DFT results

At the r2SCAN level, YBO$_3$ (Cmcm) shows a net spin moment of 0.00 μ_B/atom.

According to r2SCAN, SrCa2Mn2O7 (I4/mmm) has a modulus of rigidity of 105.4 GPa and a Young modulus of 262 GPa.